{"compound": "unsupported (001) nanosheet comprising 6 cationic layers of m-HfO2 (P21/c)", "system": "biaxially strained by +3%, no adsorbates", "method": "HSE06 on r²SCAN+rVV10 geometries", "remark": "not checked against measurements", "surface energy per unit area (mean of both faces, relative to the equally strained crystal) [J/m²]": 1.56, "energy difference ΔE relative to the undeformed monoclinic (P21/c) bulk crystal [meV per cation]": 536.2, "E_rel of the parent bulk at equal strain (ref. unstrained bulk m-phase, P21/c) [meV per cation]": 82.6, "abs(E_vac(top face) − E_vac(bottom face)) [eV]": 0.00}
{"compound": "a free-standing (001) film of 6 cation layers cut from polar orthorhombic (Pca21) Hf0.5Zr0.5O2", "system": "polar axis c, Hf and Zr in alternate planes, 1×2 cell, with 2 × (OH⁻ added on the positive face and H⁺ added on the negative face) per 53 Å² cell", "method": "one-shot HSE06 on r²SCAN+rVV10 orbitals and geometries", "remark": "not checked against measurements", "surface energy per unit area (mean of both faces, relative to the crystal and free H2O at 0 K) [J/m²]": 1.12, "energy with respect to the bulk monoclinic (P21/c) phase and isolated H2O at 0 K [meV per cation]": 375.6, "energy of the uncleaved crystal above the bulk monoclinic phase (space group P21/c) [meV per cation]": 66.7}
{"compound": "Pt2Si", "space_group": "I4/mmm", "system": "(211) surface, outer planes as cut: Pt/Si/Pt/Pt at depths of 0.0/0.4/0.8/1.7 Å, axes: 4.0 × 4.0 × 6.0 Å", "method": "RPBE//rev-vdW-DF2", "remark": "not checked against measurements", "surface energy per unit area [J/m²]": 1.52}
{"compound": "a free-standing (110) film of 8 cation layers cut from cubic (fluorite, Fm-3m) CeO2", "system": "with 2 × (O added as a peroxide) on each face per 42 Å² cell", "method": "r²SCAN+rVV10", "remark": "not checked against measurements", "surface energy per unit area (mean of both faces, relative to the crystal and free O2 at 0 K) [J/m²]": 1.60, "energy relative to the bulk cubic (fluorite, Fm-3m) phase and free O2 at 0 K [meV per cation]": 521.4, "chemisorption energy per O from O2 as a peroxo species on the bare film (negative when favoured) [eV]": 0.221, "abs(E_vac(top face) − E_vac(bottom face)) [eV]": 0.00, "ionization energy shift with respect to the bare film (referenced to the bulk band edge, average of both faces) [eV]": 1.28}
{"compound": "a free-standing (111) film of 3 cation layers cut from polar orthorhombic (Pca21) ZrO2", "system": "polar axis c, with 1 × (F⁻ added on the positive face and O replaced by F on the negative face) per 46 Å² cell", "method": "r²SCAN+rVV10", "remark": "not checked against measurements", "surface energy per unit area (mean of both faces, relative to the crystal and free HF and H2O at 0 K) [J/m²]": 1.00, "energy with respect to the bulk monoclinic (P21/c) phase and isolated HF and H2O molecules at 0 K [meV per cation]": 510.0, "energy of the uncleaved crystal above the bulk monoclinic phase (space group P21/c) [meV per cation]": 34.8, "total-energy change from the pristine slab per charge pair introduced at the surfaces, with HF as reactant and H2O as product (negative = exothermic) [eV]": -2.987, "vacuum level step across the film (positive-polarization side minus negative-polarization side) [eV]": 0.32, "ionization energy shift with respect to the bare film (referenced to the bulk band edge, average of both faces) [eV]": 0.12}
{"compound": "titanium silicide (TiSi)", "space_group": "Pnma", "system": "(110)-oriented surface, outer planes as cut: Si/Si/Ti/Ti at depths of 0.0/0.3/0.7/1.2 Å, axes: 6.5 × 3.6 × 5.0 Å", "method": "rev-vdW-DF2", "remark": "not checked against measurements", "surface energy per unit area (at mid-range chemical potentials) [J/m²]": 2.12, "surface energy per unit area (Si-poor limit) [J/m²]": 2.21, "surface energy per unit area (Si-rich limit) [J/m²]": 2.02}
{"compound": "substrate-free TiO2 film (tetragonal rutile, P42/mnm) with (100) orientation and 6 layers of cations", "system": "relaxed in-plane lattice parameters, as-cut surface areas, clean surfaces", "method": "HSE06 on r²SCAN+rVV10 geometries", "remark": "not checked against measurements", "surface energy per unit area (mean of both faces) [J/m²]": 0.73, "abs(E_vac(top face) − E_vac(bottom face)) [eV]": 0.01}
{"compound": "Ni-Al compound Ni2Al3", "space_group": "P-3m1", "system": "(11-20)-oriented surface, axes: 4.0 × 4.0 × 4.9 Å", "method": "r²SCAN+rVV10//rev-vdW-DF2", "remark": "not checked against measurements", "surface energy per unit area [J/m²]": 2.08}
{"compound": "substrate-free alpha-Al2O3 film (R-3c corundum) with (11-20) orientation and 6 layers of cations", "system": "O exchanged for NH on both surfaces at 2 per 36 Å² each, indexed to lattice parameters 4.8, 4.8 and 13.0 Å", "method": "r²SCAN+rVV10", "remark": "not checked against measurements", "surface energy per unit area (mean of both faces, relative to the crystal and free NH3 and H2O at 0 K) [J/m²]": 3.27, "energy relative to the bulk α (corundum, R-3c) phase and free NH3 and H2O at 0 K [meV per cation]": 603.6, "total-energy change per substitution of NH for O on the bare film, with uptake of NH3 and release of H2O (negative when energetically favoured) [eV]": 0.812}
{"compound": "free-standing (110) film of 10 cation layers cut from zinc blende (F-43m) AlN", "system": "planes indexed in a 4.4 × 4.4 × 4.4 Å lattice, (2×2) surface mesh, loading of 3 HF/54 Å² on each face", "method": "r²SCAN on r²SCAN+rVV10 geometries", "remark": "not checked against measurements", "surface energy per unit area (mean of both faces, relative to the crystal and free HF at 0 K) [J/m²]": -0.49, "ΔE vs. bulk WZ (P63mc) + free HF at 0 K [meV per cation]": -33.9, "energy of the crystal that it was cut from relative to the bulk wurtzite (P63mc) phase [meV per cation]": 48.1, "binding energy per adsorbed HF relative to the pristine film (negative for favorable binding) [eV]": -3.400}
{"compound": "Rh2Si", "space_group": "Pnma", "system": "(102) surface, outer planes as cut: Rh/Rh/Rh/Rh at depths of 0.0/0.5/0.9/1.1 Å, axes: 5.5 × 3.9 × 7.4 Å", "method": "rev-vdW-DF2", "remark": "not checked against measurements", "surface energy per unit area (at mid-range chemical potentials) [J/m²]": 3.14, "surface energy per unit area (Si-poor limit) [J/m²]": 2.85, "surface energy per unit area (Si-rich limit) [J/m²]": 3.43}
{"compound": "free-standing β-Ga2O3 (100) slab (C2/m phase) with 6 cation layers", "system": "planes indexed in a 12.2 × 3.0 × 5.8 Å lattice, (2×1) surface mesh, loading of 4 HF/35 Å² on each face", "method": "r²SCAN on r²SCAN+rVV10 geometries", "remark": "not checked against measurements", "surface energy per unit area (mean of both faces, relative to the crystal and free HF at 0 K) [J/m²]": -0.84, "energy relative to the bulk β (C2/m) phase and free HF at 0 K [meV per cation]": -154.1, "binding energy per adsorbed HF relative to the pristine film (negative for favorable binding) [eV]": -0.834}